We ran rev-vdW-DF2 on an ordered monolayer of the amine C10H6F17N (R-NH2 → RNH2*, R = 1H,1H,2H,2H-perfluorodecyl) on clean Al(111) (2.42 molecules per nm², 1 per cell) (remark: not checked against measurements; a thicker slab binds a little more weakly) and found that its reaction energy per molecule relative to the uncoated surface and gas-phase molecules (negative = favorable) is -1.44 eV and its grafting energy per unit area from the vapour onto the ungrafted surface (negative = favourable) is -3.5 eV/nm².